a-InGaZnO4 (low density, 5.53 g/cc), Ga atom (neighbours O at 1.82, 1.86 and 1.86 Å; H at 1.58 Å; nearest metal Zn at 3.13 Å; 1.58 Å from the defect) at an O vacancy holding one H (charge 0; as H on metal; the missing O was bonded to 1 In and 2 Ga; nearest metals Ga at 1.7 Å, In at 2.3 Å, Ga at 2.5 Å, Ga at 3.5 Å and Zn at 3.6 Å)
functional: LAK on r2SCAN geometries
remark: a learned potential made the glass; it may ionize in a larger cell; this form is never the stable one in HSE06
s-orbital spin population in the atom's PAW sphere: 0.005 electrons
α minus β p-electron population in the atom's PAW sphere: 0.008 electrons
nd↑ − nd↓ in the atom's PAW sphere: 0.002 electrons